Computed values

At the r²SCAN+rVV10 level, a 5-atom W cluster on bare monoclinic ZrO2(-111) (lowest flat-lying form) shows a r_min(W-W) within the cluster of 2.31 Å, a d_min to surface O of 2.00 Å, a Σq_Bader over the cluster atoms of 1.03 e, a net Hirshfeld spin moment of the cluster of 0.1 μ_B and an E_adh, frozen free-cluster reference (positive = bound) of 9.94 eV.